Simulation summary

Calculations on an O atom (bonded to 1 Ga and 2 Zn; 3.74 Å from the defect) at an O vacancy holding one H (charge +1; as H on metal; the missing O was bonded to 2 In and 1 Ga; nearest metals In at 1.9 Å, In at 2.1 Å, Ga at 2.7 Å, Ga at 3.1 Å and Ga at 3.4 Å) in amorphous indium gallium zinc oxide with an atomic ratio of In:Ga:Zn = 3:2:1 with HSE06 on r2SCAN geometries (remark: such values missed their lab check; a learned potential made the glass) yield a ¹⁷O QCC (C_Q) of 5.73 MHz.
With r2SCAN, we obtain for an O atom (bonded to 3 Ga; 2.73 Å from the defect) at an O vacancy holding two H (charge +2; as one H on metal and a hydroxyl; the missing O was bonded to 1 In and 2 Ga; nearest metals Ga at 1.8 Å, Ga at 1.9 Å, In at 2.3 Å, Ga at 3.1 Å and Ga at 3.3 Å) in amorphous In-Ga oxide (In:Ga = 1:5) (remark: such values missed their lab check; a learned potential made the glass) a ¹⁷O QCC (C_Q) of 4.57 MHz and an EFG asymmetry parameter η of 0.47.
Calculations on an O atom (bonded to 3 In and 1 Zn at 1.97 to 2.29 Å) in amorphous indium-zinc oxide (5:1 In:Zn) (defect-free, melt-quenched sample 5) with LAK on r2SCAN geometries (remark: such values missed their lab check; a learned potential made the glass) yield a ¹⁷O QCC (C_Q) of -0.73 MHz.
Calculations on an O atom (bonded to 2 Ga and 2 Zn; 3.57 Å from the defect) at an O vacancy holding one H (charge +1; as H on metal; the missing O was bonded to 2 Ga and 2 Zn; nearest metals Ga at 2.2 Å, Zn at 2.4 Å, Ga at 2.4 Å, Zn at 2.6 Å and Ga at 3.5 Å) in amorphous gallium-zinc oxide (2:1 Ga:Zn) with LAK on r2SCAN geometries (remark: such values missed their lab check; a learned potential made the glass) yield a ¹⁷O QCC (C_Q) of -2.80 MHz.
Calculations on an O atom (bonded to 3 In and 1 Zn; 3.13 Å from the defect) at an O vacancy with one H 2.2 Å away (charge -1; as H on metal; the missing O was bonded to 1 In, 1 Ga and 1 Zn; the metals nearest to the vacant site are In at 1.6 Å, Ga at 1.7 Å, Zn at 2.5 Å, Zn at 2.7 Å and Ga at 3.7 Å) in amorphous InGaZnO4 with HSE06 on r2SCAN geometries (remark: such values missed their lab check; a learned potential made the glass; metals trap two of the electrons, and in HSE06 such forms are almost never as stable as charge +1; the sign means little, as η is near 1) yield a ¹⁷O QCC (C_Q) of -2.68 MHz.
Calculations on an O atom (neighbours Zn at 1.88 Å (which has 4 O), Ga at 1.92 Å (5 O), Zn at 1.95 Å (4 O); 2.62 Å from the defect) at interstitial H (charge -1; as H on metal; nearest metals Ga at 1.5 Å, Zn at 2.8 Å, Zn at 2.9 Å, Ga at 3.1 Å and Ga at 3.2 Å) in amorphous gallium-zinc oxide (1:1 Ga:Zn) with LAK on r2SCAN geometries (remark: such values missed their lab check; a learned potential made the glass; usually not the lowest form at this charge) yield a ¹⁷O QCC (C_Q) of 4.02 MHz and an EFG asymmetry parameter η of 0.03.
With HSE06 on r2SCAN geometries, we obtain for an O atom (of a hydroxyl; neighbours Ga at 1.99 Å (which has 5 O), Zn at 2.07 Å (5 O), Zn at 2.16 Å (3 O); H at 0.973 Å; 0.97 Å from the defect) at interstitial H (charge -1; as a hydroxyl; nearest metals Zn at 2.5 Å, Ga at 2.5 Å, Zn at 2.6 Å, Ga at 2.8 Å and Ga at 3.0 Å) in amorphous gallium-zinc oxide (5:1 Ga:Zn) (remark: such values missed their lab check; a learned potential made the glass; metals trap two of the electrons) a ¹⁷O QCC (C_Q) of -6.28 MHz and an EFG asymmetry parameter η of 0.24.
With r2SCAN, we obtain for an O atom (bonded to 3 In; 3.61 Å from the defect) at interstitial H (charge +1; as a hydroxyl; nearest metals Zn at 2.3 Å, In at 2.6 Å, In at 2.7 Å, In at 2.8 Å and In at 3.0 Å) in amorphous In-Zn oxide (In:Zn = 2:1) (remark: such values missed their lab check; a learned potential made the glass) a ¹⁷O QCC (C_Q) of 4.68 MHz and an EFG asymmetry parameter η of 0.63.
Calculations on an O atom (bonded to 2 In and 2 Ga; 3.41 Å from the defect) at an O vacancy holding one H (charge -1; as H on metal; the missing O was bonded to 1 In and 2 Ga; nearest metals In at 1.7 Å, Ga at 1.9 Å, Ga at 2.4 Å, In at 3.2 Å and Ga at 3.4 Å) in amorphous indium-gallium oxide (2:1 In:Ga) with r2SCAN (remark: such values missed their lab check; a learned potential made the glass; it may ionize in a larger cell; metals trap two of the electrons, and in HSE06 such forms are almost never as stable as charge +1) yield a ¹⁷O QCC (C_Q) of 1.90 MHz and an EFG asymmetry parameter η of 0.83.
With LAK on r2SCAN geometries, we obtain for an O atom (bonded to 2 Ga and 2 Zn; 1.85 Å from the defect) at an O vacancy holding one H (charge -1; as H on metal; the missing O was bonded to 3 Ga; nearest metals Ga at 1.5 Å, Ga at 1.9 Å, Ga at 2.0 Å, Zn at 2.5 Å and Zn at 3.4 Å) in amorphous gallium-zinc oxide (1:2 Ga:Zn) (remark: such values missed their lab check; a learned potential made the glass; it may ionize in a larger cell; metals trap two of the electrons, and in HSE06 such forms are almost never as stable as charge +1) a ¹⁷O QCC (C_Q) of 2.57 MHz.
Calculations on an O atom (neighbours Ga at 1.83 Å (which has 4 O), Ga at 1.87 Å (4 O), In at 2.20 Å (6 O); 3.54 Å from the defect) at interstitial H (charge -1; as H on metal; nearest metals Zn at 1.6 Å, Zn at 1.8 Å, In at 2.6 Å, Ga at 3.1 Å and Ga at 3.4 Å) in amorphous indium gallium zinc oxide with an atomic ratio of In:Ga:Zn = 2:3:1 with r2SCAN (remark: such values missed their lab check; a learned potential made the glass; usually not the lowest form at this charge; includes a lasting rearrangement of the glass) yield a ¹⁷O QCC (C_Q) of 4.11 MHz and an EFG asymmetry parameter η of 0.85.
With HSE06 on r2SCAN geometries, we obtain for an O atom (bonded to 1 In and 2 Ga; 3.77 Å from the defect) at an O vacancy holding one H (charge -1; as H on metal; the missing O was bonded to 2 Ga and 1 Zn; nearest metals Ga at 1.5 Å, Ga at 1.6 Å, Zn at 2.0 Å, Ga at 3.5 Å and Zn at 3.5 Å) in amorphous indium gallium zinc oxide with an atomic ratio of In:Ga:Zn = 1:3:2 (remark: such values missed their lab check; a learned potential made the glass; metals trap two of the electrons, and in HSE06 such forms are almost never as stable as charge +1) a ¹⁷O QCC (C_Q) of 5.23 MHz.
Calculations on an O atom (bonded to 3 In and 1 Zn at 1.93 to 2.48 Å) in amorphous In-Ga-Zn oxide (In:Ga:Zn = 4:1:1) (defect-free, quenched sample 7) with r2SCAN with semicore states (remark: such values missed their lab check; a learned potential made the glass) yield a ¹⁷O QCC (C_Q) of 3.25 MHz.
With r2SCAN with semicore states, we obtain for an O atom (bonded to 3 Ga at 1.86 to 2.13 Å) in amorphous Ga2O3 (defect-free, melt-quenched sample 7) (remark: such values missed their lab check; a learned potential made the glass) a ¹⁷O QCC (C_Q) of 5.01 MHz.
With LAK on r2SCAN geometries, we obtain for an O atom (bonded to 1 Ga and 3 Zn at 1.89 to 2.25 Å) in amorphous gallium-zinc oxide (1:5 Ga:Zn) (defect-free, melt-quenched sample 3) (remark: such values missed their lab check; a learned potential made the glass; the sign means little, as η is near 1) a ¹⁷O QCC (C_Q) of -2.68 MHz.
With HSE06 on r2SCAN geometries, we obtain for an O atom (bonded to 2 In and 2 Zn; 3.01 Å from the defect) at an O vacancy (charge +2; the missing O was bonded to 1 In and 3 Zn; nearest metals Zn at 2.2 Å, In at 2.2 Å, Zn at 2.3 Å, Zn at 2.3 Å and In at 2.8 Å) in amorphous indium gallium zinc oxide with an atomic ratio of In:Ga:Zn = 5:1:3 (remark: such values missed their lab check; a learned potential made the glass) a ¹⁷O QCC (C_Q) of -2.18 MHz.
Calculations on an O atom (bonded to 3 In and 1 Ga; 3.30 Å from the defect) at an O vacancy holding two H (charge +2; as one H on metal and a hydroxyl; the missing O was bonded to 3 In and 1 Ga; nearest metals In at 2.1 Å, Ga at 2.2 Å, In at 2.2 Å, In at 2.5 Å and In at 3.4 Å) in amorphous indium-gallium oxide (3:1 In:Ga) with r2SCAN (remark: such values missed their lab check; a learned potential made the glass) yield a ¹⁷O QCC (C_Q) of -3.16 MHz and an EFG asymmetry parameter η of 0.78.
Calculations on an O atom (bonded to 3 In and 1 Zn; 3.26 Å from the defect) at an O vacancy holding one H (charge -1; as H on metal; the missing O was bonded to 2 In and 1 Ga; nearest metals In at 1.6 Å, In at 2.1 Å, Ga at 2.4 Å, Zn at 3.6 Å and In at 3.9 Å) in amorphous indium gallium zinc oxide with an atomic ratio of In:Ga:Zn = 10:1:1 with r2SCAN (remark: such values missed their lab check; a learned potential made the glass; it may ionize in a larger cell; metals trap two of the electrons, and in HSE06 such forms are almost never as stable as charge +1) yield a ¹⁷O QCC (C_Q) of 2.17 MHz and an EFG asymmetry parameter η of 0.76.
With LAK on r2SCAN geometries, we obtain for an O atom (bonded to 2 In and 1 Ga at 1.83 to 2.11 Å) in amorphous In-Ga oxide (In:Ga = 1:1) (defect-free, quenched sample 7) (remark: such values missed their lab check; a learned potential made the glass) a ¹⁷O QCC (C_Q) of 3.36 MHz.
Calculations on an O atom (bonded to 1 In, 1 Ga and 2 Zn; 2.94 Å from the defect) at an O vacancy holding one H (charge +1; as H on metal; the missing O was bonded to 1 In, 1 Ga and 1 Zn; nearest metals Ga at 1.9 Å, In at 2.1 Å, Zn at 2.2 Å, Ga at 3.5 Å and Zn at 3.6 Å) in amorphous indium gallium zinc oxide with an atomic ratio of In:Ga:Zn = 1:4:1 with r2SCAN (remark: such values missed their lab check; a learned potential made the glass; the sign means little, as η is near 1) yield a ¹⁷O QCC (C_Q) of -1.95 MHz and an EFG asymmetry parameter η of 0.99.
Calculations on an O atom (bonded to 3 In; to 3 In and 1 Zn without the defect; 2.60 Å from the defect) at an O vacancy (charge +2; the missing O was bonded to 3 In and 1 Ga; nearest metals In at 2.2 Å, In at 2.3 Å, In at 2.5 Å, Ga at 2.6 Å and Ga at 3.1 Å) in amorphous indium gallium zinc oxide with an atomic ratio of In:Ga:Zn = 2:1:3 with r2SCAN (remark: such values missed their lab check; a learned potential made the glass) yield a ¹⁷O QCC (C_Q) of 4.67 MHz and an EFG asymmetry parameter η of 0.56.
Calculations on an O atom (neighbours Ga at 1.91 Å (which has 4 O), Zn at 1.92 Å (3 O), Zn at 2.07 Å (4 O), Zn at 2.39 Å (5 O); 2.42 Å from the defect) at an O vacancy holding one H (charge +1; as H on metal; the missing O was bonded to 1 Ga and 3 Zn; nearest metals Ga at 1.7 Å, Zn at 2.0 Å, Zn at 2.1 Å, Zn at 2.6 Å and Zn at 3.4 Å) in amorphous In-Ga-Zn oxide (In:Ga:Zn = 1:3:6) with LAK on r2SCAN geometries (remark: such values missed their lab check; a learned potential made the glass) yield a ¹⁷O QCC (C_Q) of 4.14 MHz and an EFG asymmetry parameter η of 0.64.
Calculations on an O atom (neighbours Zn at 1.95 Å (which has 4 O), Zn at 2.05 Å (5 O), In at 2.14 Å (4 O), In at 2.27 Å (6 O); 1.93 Å from the defect) at an O vacancy (charge +2; the missing O was bonded to 1 In and 3 Zn; nearest metals Zn at 2.3 Å, In at 2.3 Å, Zn at 2.6 Å, Zn at 2.7 Å and Zn at 2.7 Å) in amorphous In-Zn oxide (In:Zn = 1:3) with LAK on r2SCAN geometries (remark: such values missed their lab check; a learned potential made the glass) yield a ¹⁷O QCC (C_Q) of -2.75 MHz and an EFG asymmetry parameter η of 0.30.
With HSE06 on r2SCAN geometries, we obtain for an O atom (bonded to 4 Zn; 2.78 Å from the defect) at an O vacancy holding two H (charge 0; as two H on metals; the missing O was bonded to 1 In and 2 Zn; nearest metals Zn at 1.9 Å, In at 2.1 Å, Zn at 2.1 Å, Zn at 2.8 Å and Zn at 3.0 Å) in amorphous indium gallium zinc oxide with an atomic ratio of In:Ga:Zn = 5:1:6 (remark: such values missed their lab check; a learned potential made the glass; includes a lasting rearrangement of the glass) a ¹⁷O QCC (C_Q) of -2.09 MHz.
With r2SCAN, we obtain for an O atom (bonded to 1 In and 2 Ga; 3.44 Å from the defect) at interstitial H (charge -1; as a hydroxyl; nearest metals Ga at 2.5 Å, Ga at 2.5 Å, Ga at 2.5 Å, Ga at 2.6 Å and In at 2.8 Å) in amorphous indium-gallium oxide (1:2 In:Ga) (remark: such values missed their lab check; a learned potential made the glass; metals trap two of the electrons, and in HSE06 such forms are almost never as stable as charge +1; includes a lasting rearrangement of the glass) a ¹⁷O QCC (C_Q) of 4.99 MHz and an EFG asymmetry parameter η of 0.54.
With HSE06 on r2SCAN geometries, we obtain for an O atom (bonded to 2 In and 1 Zn; 3.93 Å from the defect) at an O vacancy with one H 2.3 Å away (charge -1; as H on metal; the missing O was bonded to 1 In and 3 Zn; the metals nearest to the vacant site are In at 1.5 Å, Zn at 1.7 Å, Zn at 1.9 Å, Zn at 2.4 Å and Zn at 3.4 Å) in amorphous In-Zn oxide (In:Zn = 1:1) (remark: such values missed their lab check; a learned potential made the glass; it may ionize in a larger cell; metals trap two of the electrons, and in HSE06 such forms are almost never as stable as charge +1) a ¹⁷O QCC (C_Q) of -4.04 MHz.
Calculations on an O atom (bonded to 1 In and 3 Zn; 2.86 Å from the defect) at an O vacancy (charge 0; the missing O was bonded to 2 In and 2 Zn; nearest metals Zn at 1.5 Å, Zn at 1.6 Å, In at 2.3 Å, In at 2.6 Å and Zn at 2.9 Å) in amorphous indium-zinc oxide (1:2 In:Zn) with HSE06 on r2SCAN geometries (remark: such values missed their lab check; a learned potential made the glass) yield a ¹⁷O QCC (C_Q) of -2.68 MHz.
Calculations on an O atom (bonded to 2 In and 1 Ga at 1.83 to 2.16 Å) in amorphous indium gallium zinc oxide with an atomic ratio of In:Ga:Zn = 1:1:2 (defect-free, melt-quenched sample 8) with LAK on r2SCAN geometries (remark: such values missed their lab check; a learned potential made the glass) yield a ¹⁷O QCC (C_Q) of 4.41 MHz.